DFT results

| Compound | Symmetry | System | Theory | Calculated band gap E_g [eV] | measured |
|---|---|---|---|---|---|
| NbGe | Fm-3m | - | PBE | 0.0 | - |
| HfTi3O8 | Immm, #71 | +3.6% biaxial (001) strain at constant perpendicular cell length | r²SCAN | 2.1 | - |
| NbTaN2 | P-3m1 | - | PBE | 0.0 | - |
| fcc palladium | - | +2% biaxial (001) strain at constant perpendicular cell length | MS2 | 0.0 | unstrained Pd (Fm-3m): band gap = 0 eV (a metal, no gap) |